First-principles data

| Formula | Space group | Case | Theory | Result |
|---|---|---|---|---|
| tetragonal La-Ni-Cu-Al compound LaNiCuAl2 | P4/nmm | - | WC | density of states within about 0.2 eV of the Fermi level 0.875 states/eV per atom |
| AsP | P3m1 | neutral O interstitial, 36-atom cell | r²SCAN+D3(BJ) | density of states within about 0.4 eV of the Fermi level 0.174 states/eV per atom |
| Hf2Ta3 | - | (001) film, about 9 Å thick ({433} on the underlying cubic axes), with Sc for the outermost Hf | vdW-DF2 | work function 2.84 eV |
| W2S5O | I4/mmm | - | vdW-DF-C09 | theoretical band gap 0.00 eV |